tetragonal AlPb2Zr5 (space group I4/mcm, No. 140), (1 0 1) facet, 4.9 Å film by DFT-PBEsol -> workfunction 3.84 eV
Fe5CoNi4 (space group P4/mmm), (110) surface, 3.5 Å film by DFT-PBEsol -> total magnetic moment per atom 1.92 μ_B/atom
CrEuO3, (001) slab, about 8 Å thick by DFT-r2SCAN (remark: not the ground state) -> average DOS within approximately ±0.2 eV of the Fermi level 0.588 states/eV per atom, spin polarization near the Fermi level 100 %, largest on-site spin moment 6.309 μB
NbNiAs (space group Pnma), (001) surface, 7.2 Å film by DFT-r2SCAN -> workfunction 3.89 eV